Pt3MnO8 [R-3m] / PBEsol+SOC (remark: not the ground state) / maximum site-projected spin moment 2.809 μ_B / maximum magnitude of the site-projected orbital moment 0.026 μ_B
Sn2HfSc3C2 [P3m1], V(Sc)^{×} (site 3 of 3), 32 atoms per supercell / HISS / electronic density of states near the Fermi level (within about 0.4 eV) 0.266 states/eV per atom
Pd6Y2PS7 [Cm], two dopants in close proximity / HSE06 / electronic density of states near the Fermi level (within about 0.4 eV) 0.215 states/eV per atom
CuHfSc2(110) [P4/mmm], 4.4-Å-thick slab / r2SCAN+SOC / electronic density of states near the Fermi level (within about 0.2 eV) 1.172 states/eV per atom
NiTaSi [R-3m], Ge(Si), on 1 of 8 sublattice sites / r2SCAN / substitutional energy 0.49 eV
FeCoHfSi2 [I-4m2], (100) surface, 3.8 Å film / r2SCAN / vacuum work function 4.23 eV
Ti2Si [P-62m], (10-10) surface, 17.7 Å film / GAM / vacuum work function 3.79 eV
SrAg2SnS4 [I222] / HSE06 / enthalpy of formation -0.82 eV per atom
CrW3B4 [P1], Se(B) (site 4 of 4), on 1 of 16 sublattice sites / r2SCAN / cell length a 3.112 Å / unit cell dimension b 3.136 Å / cell parameter along the c axis 8.652 Å / ⟨d_NN⟩ (dopant site, 2-fold coordination) 2.177 Å / volume change per atom 3.502 %
Al2GaAsSb2(010) [Cm], 8.5-Å-thick slab / HSE06 / surface energy σ 0.61 J/m2
PuSbTe(100) [P4/nmm], 10.7-Å-thick slab / r2SCAN / electronic density of states near the Fermi level (within about 0.2 eV) 0.751 states/eV per atom / spin polarization near the Fermi level 60.63 % / maximum site-projected spin moment 4.943 μ_B
hcp aluminium [P6_3/mmc], Li(Al), with 2.78% lithium / optPBE-vdW (remark: doubtful) / electronic density of states near the Fermi level (within about 0.4 eV) 0.388 states/eV per atom
V3NbTe8 [R-3m], ultrathin sheet, 1L nanosheet / r2SCAN+D3(BJ) / computed energy gap 0.00 eV
Hf2ZrCo4Si4 [Immm], neutral Si-on-Co antisite, 33-atom cell, from the pure elements / SOGGA (remark: doubtful: it includes the strain energy of another functional's geometry) / E_form 0.25 eV
SnGe5 [P1] / r2SCAN / cell length a 4.118 Å / unit cell dimension b 8.252 Å / cell parameter along the c axis 9.210 Å
VHfTi8Ge6 [I-42m] / MVS / computed energy gap 0.00 eV